formula	space group	theory	average electron effective mass [m_e]
trigonal Hf1 O2	P3121	GLLB-SC	0.65